Computed values

Lu/AlSb(001) interface | r²SCAN | interface energy -1.38 J/m²
ZrW2/Si(001) interface | r²SCAN | interface energy -0.07 J/m²